PBEsol on HSE06 geometries gives F on O's site next to a vacancy of La in hexagonal La2O3 (P-3m1) (charge -3, spin 1/2, on the O site with 4 La at a mean 2.39 Å, about Cs symmetry, nucleus: La with 7 O at 2.37 to 2.80 Å, 3.86 Å from the atom with the most spin) (remark: hardly checked against measurements for such a metal; the orbital term is left out, and may be large; the isotropic part lacks core polarization) a ¹³⁹La Fermi contact hyperfine coupling of -1.20 MHz and an axial component T of the ¹³⁹La A-tensor (A∥ = a_iso + 2T) of 4.42 MHz.